{"compound": "Cu2Al (001) surface", "space_group": "Cmcm, #63", "system": "film thickness 4.2 Å", "method": "PBEsol", "E_vac − EF [eV]": 4.80}
{"compound": "ordered Ta0.5Nb0.5C (100) surface", "space_group": "P4/nmm, #129", "system": "film thickness 7.9 Å", "method": "PBEsol", "E_vac − EF [eV]": 4.00}
{"compound": "MnPdNiGa (100) surface", "space_group": "I-4m2, #119", "system": "film thickness 7.6 Å", "method": "MGGAC", "E_vac − EF [eV]": 4.48}
{"compound": "FeCo5Ni2 (100) surface", "space_group": "I4/mmm, #139", "system": "film thickness 3.5 Å", "method": "PBEsol+SOC", "E_vac − EF [eV]": 4.69}